DFT results

one adsorbed W atom on a (100)-oriented Cu substrate compressed by 3% along both in-plane directions
functional: r2SCAN+rVV10
remark: this method missed its lab check on metal adatoms; functionals disagree on its spin; one such structure, met by chance
adsorption energy from the free atom, once it has entered or rearranged the surface: -4.844 eV

isolated Fe adatom at a close-packed step edge of Nb(110)
functional: DFT (PBEsol)
remark: the same calculation in r2SCAN+rVV10 missed its lab check on metal adatoms; one such structure, met by chance
adsorption energy from the free atom, once it has entered or rearranged the surface: -5.415 eV